DFT results

An ordered monolayer of the sulfonic acid C12H26O3S (R-SO3H → RSO3* + H*, R = dodecyl, H* on a surface anion) on Al₂O₃(0001) (α phase, clean surface) (molecular coverage 3.41 nm⁻², 2 per periodic cell) was studied in BEEF-vdW on rev-vdW-DF2 geometries (remark: this kind of calculation missed its lab check; such changes were mostly too negative), where its change in work function on coating (the step in the vacuum level, with no band bending) equals -0.07 eV. the gas-phase reaction SiH2(NHtBu)2 → SiH2(NHtBu) + NHtBu was studied in r²SCAN-D4//PBE0-D3(BJ) (remark: not checked against measurements), where its bond dissociation enthalpy at 298 K equals 384.5 kJ/mol. filled β-Mn-type Mo₃Ni₂N (geometry optimized at the r²SCAN level) was studied in r²SCAN with spin–orbit coupling + Boltzmann transport with a constant mean free path (remark: not checked against measurements), where its transverse orbital magnetoresistance Δρ/ρ (averaged over three axes, with field times mean free path at 100 T nm) equals 3.4 %, its transverse orbital magnetoresistance Δρ/ρ (averaged over three axes, with field times mean free path at 1000 T nm) equals 73 %, its longitudinal orbital magnetoresistance Δρ/ρ (averaged over three axes, with field times mean free path at 100 T nm) equals 1.6 % and its longitudinal orbital magnetoresistance Δρ/ρ (averaged over three axes, with field times mean free path at 1000 T nm) equals 20 %. Si–H bond oxidation in SiH₃-H by aqueous H₂O₂ (one-step oxidation, [etchant] = 1 M, 3 extra explicit H2O) was studied in B3LYP-D4/C-PCM (remark: this method missed its lab check), where its Gibbs energy rise at 25 °C (between the two points that set ωB97M-V's barrier) equals 135.8 kJ/mol. Within r²SCAN, slip by 1/3[11-20] on (0001) in hexagonal VSi₂ (space group P6₂22) (d = 2.11 Å between the atomic planes on either side of the cut) (remark: not checked against measurements; a lower, probably false magnetic state was set aside; this method probably overstates the magnetism) is found to have a unstable stacking fault energy (relaxed only along the normal) of 2271 mJ/m² and a fraction of the slip at the energy's maximum (relaxed only along the normal) of 0.25. Oxygen on the carbon site (OC) in 4H-SiC (space group P6₃mc) (quasi-cubic (k) C site, total magnetic moment 1 μB for q = +1 and 0 μB for q = 0, metastable configuration for q = +1) was studied in DD-r²SCAN (remark: such values missed their lab check), where its relaxation energy (charge +1, from the geometry of charge 0) equals 1.50 eV, its Huang Rhys factor (charge +1, from the geometry of charge 0) equals 38, its effective phonon energy (charge +1, along the +1/0 configuration coordinate) equals 37 meV, its relaxation energy (charge 0, from the geometry of charge +1) equals 0.52 eV, its Huang Rhys factor (charge 0, from the geometry of charge +1) equals 13 and its effective phonon energy (charge 0, along the +1/0 configuration coordinate) equals 34 meV. A Ga atom (neighbours O at 1.77, 1.82, 1.87 and 1.88 Å; nearest metal Ga at 2.80 Å; 5.43 Å from the defect) at an O vacancy holding one H (charge 0; as H on metal; the missing O was bonded to 3 Ga; nearest metals Ga at 1.7 Å, Ga at 1.8 Å, Ga at 2.4 Å, Ga at 3.0 Å and Ga at 3.2 Å) in amorphous Ga2O3 was studied in LAK on r²SCAN geometries (remark: not checked against measurements; a learned potential made the glass; the isotropic part lacks core polarization; this form is never the stable one in HSE06), where its isotropic ⁶⁹Ga hyperfine coupling equals 27.3 MHz, its principal ⁶⁹Ga hyperfine value (smallest in size) equals 25.4 MHz, its principal ⁶⁹Ga hyperfine value (middle in size) equals 25.7 MHz and its principal ⁶⁹Ga hyperfine value (largest in size) equals 30.8 MHz. Within harmonic transition-state theory on rev-vdW-DF2, the reaction CH3CNHCH2* → CH3CNHCH* + H* on Ir(111) (remark: this method missed its lab check on barriers) is found to have a log10 of the forward rate constant in s⁻¹ (200 °C) of 8.7, a log10 of the forward rate constant in s⁻¹ (300 °C) of 9.4, a log10 of the forward rate constant in s⁻¹ (400 °C) of 9.9 and a log10 of the backward rate constant in s⁻¹ (300 °C, per site at unit coverages) of 6.6. Within r²SCAN+rVV10, the reaction Si-OH + HCl → Si-Cl + H2O of one molecule with one Si-OH bond in amorphous SiO2 with one OH group to six Si (modelled as Si36O75H6) (at one 1.62 Å bond picked for a low transition state, with the attacked Si bonded to 4 O, and the leaving O to 1 H and 1 Si at an angle of 118° to the bond) (remark: the glass is a bond-switching model) is found to have a calculated gap of the cell at Γ (before the molecule comes) of 6.28 eV, a calculated gap of the cell at Γ (with the molecule beside it, before it reacts) of 5.76 eV and a calculated gap of the cell at Γ (in the product) of 6.31 eV. an isolated pair of neutral Si and Sb atoms (lowest electronic state found, positive if the Sb end is positive) was studied in scalar-relativistic r²SCAN (remark: the basis may hold a barely bound electron too tightly), where its dipole moment (0.4 Å apart) equals 0.50 D. Within HSE06 on r²SCAN geometries, an In atom (bonded to 6 O; 2.59 Å from the defect) at interstitial H (charge -1; as a hydroxyl; nearest metals In at 2.6 Å, In at 2.6 Å, Zn at 2.7 Å, In at 2.8 Å and In at 2.8 Å) in amorphous In-Ga-Zn oxide (In:Ga:Zn = 4:1:1) (remark: such values missed their lab check, which had only other elements; a learned potential made the glass; metals trap two of the electrons, and in HSE06 such forms are almost never as stable as charge +1) is found to have a quadrupole coupling C_Q of ¹¹⁵In of 169 MHz. butanal adsorbed on hydroxylated monoclinic ZrO2(-111), with 4.5 bridging OH per nm² (coverage 0.75 per nm², intact) was studied in r²SCAN+rVV10 (remark: not checked against measurements; a bond of the surface opens), where its adsorption energy (negative if bound) equals -1.40 eV. Mn on Si's site in zinc-blende SiGe (space group F-43m) (an ordered alloy, net spin 3 μB at charge 0 and 4 μB at charge -1) was studied in DD-r²SCAN (remark: may be a broken-symmetry spin state; such barriers missed their lab check, and real ones can be far lower), where its Marcus capture barrier (electron capture at charge 0) equals 1.36 eV. Within a collision-limit estimate on ωB97M(2)//PBE0-D3(BJ), the gas-phase reaction Ge(OH)2 → Ge(OH) + OH (remark: not checked against measurements) is found to have a log10 of an upper bound on the high-pressure rate constant in s⁻¹ (200 °C) of -31.9, a log10 of an upper bound on the high-pressure rate constant in s⁻¹ (300 °C) of -23.3 and a log10 of an upper bound on the high-pressure rate constant in s⁻¹ (400 °C) of -17.2. the reaction MoO2Br2(g) + 2 NH3(g) → Mo(s) + N2(g) + 2 HBr(g) + 2 H2O(g) was studied in optB88-vdW//rev-vdW-DF2 (remark: this method missed its lab check, putting depositions too far uphill), where its electronic reaction energy equals 2.52 eV, its reaction free energy with each gas at 1 bar (200 °C) equals 1.00 eV, its reaction free energy with each gas at 1 bar (300 °C) equals 0.74 eV and its reaction free energy with each gas at 1 bar (400 °C) equals 0.48 eV. the insertion channel of the gas-phase SiH₂ + HfCl₄ reaction leading to Hf(SiH₂Cl)Cl₃ was studied in ωB97X-D3(BJ) (remark: the bond is only partly broken in the product), where its Hf-Cl distance (broken bond, in the product) equals 2.65 Å, its Hf-Cl Mayer bond order (broken bond, in the product) equals 0.43, its Hf-Si distance (new bond in the product) equals 2.65 Å, its Hf-Si Mayer bond order (new bond in the product) equals 0.81, its Si-Cl distance (new bond in the product) equals 2.19 Å and its Si-Cl Mayer bond order (new bond in the product) equals 0.84. Indium on the beryllium site (InBe) in wurtzite BeO (space group P6₃mc) (q = +1, n_def = 1 × 10²⁰ cm⁻³, no scattering by free carriers) was studied in r²SCAN + T-matrix and Boltzmann transport (remark: this method missed its lab check on dopants that give free carriers; the defect's scattering is probably a little low), where its mean phonon-defect scattering rate (3 THz) equals 140 ns⁻¹, its mean phonon-defect scattering rate (4 THz) equals 440 ns⁻¹, its mean phonon-defect scattering rate (6 THz) equals 71 ns⁻¹, its mean phonon-defect scattering rate (8 THz) equals 67 ns⁻¹, its mean phonon-defect scattering rate (12 THz) equals 100 ns⁻¹ and its mean phonon-defect scattering rate (16 THz) equals 110 ns⁻¹. Within r²SCAN+rVV10, tetragonal (P42/nmc) Hf0.5Zr0.5O2 with uncompensated vacancies on 1.56% of the O sites (stress-free, one quasi-random Hf16Zr16O63 cell) (remark: not checked against measurements) is found to have a Hill bulk modulus of 201 GPa and a Hill shear modulus of 73 GPa. Ti(CH3C(CH2)CH3)(N(CH3)2)2Cl adsorbed on Al-terminated γ-TiAl(110) was studied in r²SCAN+rVV10//rev-vdW-DF2 (remark: the same calculation in rev-vdW-DF2 missed its lab check; some starts fell apart, so it may be short-lived; the slab's lower magnetic state isn't used), where its formation energy (against Ti(s), CH4(g), NH3(g), HCl(g) and H2(g)) equals 3.13 eV. Within ωB97X-D3(BJ), gaseous RhS⁻ (triplet, anion of: rhodium monosulfide) is found to have a Hirshfeld charge on the Rh atom of -0.35 e, a Hirshfeld charge on the S atom of -0.65 e, a Hirshfeld spin population on the Rh atom of 1.51 and a Hirshfeld spin population on the S atom of 0.49. Within r²SCAN+rVV10, an O vacancy near the amorphous Al₂O₃/β-Ga₂O₃(2̄01) interface (1.1 Å into the amorphous Al2O3 from interface 1, total charge 0, reaction: the O vacancy + H2 → 2 H on its cations) (remark: one path at one site in one model; not checked against measurements) is found to have an energy of the initial state relative to the neutral site alone and H2 in the gas of 1.33 eV, an energy of the transition state relative to the neutral site alone and H2 in the gas of 1.72 eV and an energy of the final state relative to the neutral site alone and H2 in the gas of -0.87 eV. the hcp Ru(0001) / δ-Ni2Si(010) junction (written bottom/top, 11:2 surface unit cells matched, mismatch strain up to 1.8%, each crystal twisted by 1° from the previous one (close-packed rows)) was studied in r²SCAN (remark: an idealized interface), where its interlayer spacing (between the lower Ru and the upper Ni2Si) equals 2.12 Å, its shortest Ru-Si distance (between the lower Ru and the upper Ni2Si) equals 2.40 Å and its shortest Ru-Ni distance (between the lower Ru and the upper Ni2Si) equals 2.43 Å. Within r²SCAN+rVV10//PBE0-D3(BJ), the gas-phase reaction Ru(C6H6)(tmm) → Ru(C6H6) + tmm (tmm: trimethylenemethane) (remark: not checked against measurements; a species has a lower, rearranged form) is found to have a reaction enthalpy at 298 K of 474.1 kJ/mol. Within HSE06 on r²SCAN geometries, an In atom (bonded to 5 O; 2.23 Å from the defect) at an O vacancy (charge 0; the missing O was bonded to 4 In; nearest metals In at 1.6 Å, In at 1.8 Å, In at 2.2 Å, In at 2.5 Å and In at 3.6 Å) in amorphous-phase In₂O₃ (remark: such values missed their lab check, which had only other elements; a learned potential made the glass) is found to have a quadrupole coupling C_Q of ¹¹⁵In of -164 MHz. diffusion of the Si self-interstitial along the coincidence interface of Si-terminated CoSi2(111) with Ti(0001) (surface cell ratio 7:12, misorientation 10.9°, Ti strain ε1 = -2.2%, ε2 = -2.2%) was studied in GGA-PBEsol (remark: the same calculation in r2SCAN missed its lab check; an idealized interface; may depend on the cell's width; metastable, as the host can rebuild around the defect; the defect probably lies lower away from the interface; not relaxed in its magnetic state; the interface was relaxed in a higher electronic state), where its migration barrier (along [-101]) equals 1.25 eV and its migration barrier (along [1-21]) equals 1.25 eV. Within B3LYP-D4/C-PCM, the first transition state in the aqueous cleavage of the Si-N bond of Si(NHSiH3)(OSiH3)(OH)-NHSiH3 (a cluster model of silicon oxynitride) by H3PO4 (3 further explicit waters, etchant at 1 mol/L, associative path; at this point: Si-O forms) is found to have a Si-N distance (bond to the leaving group) of 1.840 Å, a magnitude of the imaginary frequency of 45 cm-1, a Si-O distance (forming bond) of 2.462 Å and an angle between the forming bond and the bond to the leaving group of 73 degrees. Within r²SCAN+rVV10//rev-vdW-DF2, the reaction Ru(C6H6)(chd)(g) + AlCl3(g) + 1/2 H2(g) → RuAl(s) + 2 C6H6(g) + 3 HCl(g) (chd: 1,3-cyclohexadiene) (remark: this method missed its lab check, putting depositions too far uphill) is found to have an electronic reaction energy of 0.84 eV, a reaction free energy with each gas at 1 bar (200 °C) of -0.99 eV, a reaction free energy with each gas at 1 bar (300 °C) of -1.33 eV and a reaction free energy with each gas at 1 bar (400 °C) of -1.67 eV. The removal of one surface atom as SiF4(g) on Si(100)-(2×1):Cl (one Cl on each dimer atom) with 6.8 Cl per nm² replaced by F (A = 1.18 nm² per surface cell) was studied in HSE06//r²SCAN+rVV10 (remark: not checked against measurements; an upper bound), where its removal energy (at the easiest site found, with any ligands taken from the surface) equals 4.15 eV. the fluorine-on-oxygen substitutional defect in InGaZnO₄ (amorphous, low density, 4.75 g/cm³) (on a threefold-coordinated O site with In neighbors at 2.11, 2.14 and 2.26 Å in the pristine host) was studied in HSE06 (relaxed in HSE06) (remark: a learned potential made the glass; not checked against measurements; one site in one model), where its reaction energy of filling the O vacancy (negative if favourable) (from ½F2, charge 0 when empty and +1 when filled, Fermi level at the conduction band minimum) equals -4.07 eV and its reaction energy of filling the O vacancy (negative if favourable) (from ½F2, charge +2 when empty and +1 when filled, Fermi level at the conduction band minimum) equals -5.19 eV. a 2-atom W cluster on bare InP(110) (lowest form found, including any reaction with the surface) was studied in r²SCAN+rVV10 (remark: this method missed its lab check; an atom lies within the surface; it reacts with the surface, and a lower structure may well be missing), where its binding energy per atom against isolated adatoms (positive if bound) equals 0.31 eV, its energy per atom relative to the bulk metal equals 2.76 eV and its binding energy per atom against free atoms (positive if bound) equals 5.60 eV. Within HSE06//r²SCAN+rVV10, the removal of one surface atom as NH3(g) on AlN(101̄0) (initially clean) + 6.5 HBr(ads) per nm² (A = 0.93 nm² per surface cell) (remark: not checked against measurements; an upper bound) is found to have a removal energy (at the easiest site found, with any ligands taken from the surface) of 3.64 eV. Within DD-PBE0, interstitial O in amorphous In-Ga oxide (In:Ga = 2:1) (at a site where it rests at charge 0 as a peroxide ion, with O bonded to Ga at 1.96 Å, Ga at 2.23 Å, and O bonded to Ga at 1.96 Å, In at 2.28 Å, Fermi level at the conduction band minimum, against ½O2) (remark: a learned potential made the glass; not checked against measurements, and a related check on crystals missed; one site in one model) is found to have a formation energy (charge 0) of 1.22 eV and a formation energy (charge -2) of -0.95 eV.